Formula & Space group & Case & Functional & Surface energy [J/m^2] \\
\hline
(010)-oriented ordered Mg$_{0.75}$Zn$_{0.25}$O surface & Cm & film thickness 6.6 Å & r2SCAN & 1.4 \\